r2SCAN+rVV10 run on PdSr₆P [C2/m] finished: NN Sr–P separation = 3.00 Å, NN Sr–Pd separation = 3.01 Å
r2SCAN run on UReC2 [Pnma] finished: NN Re–C separation = 2.11 Å, NN U–C separation = 2.39 Å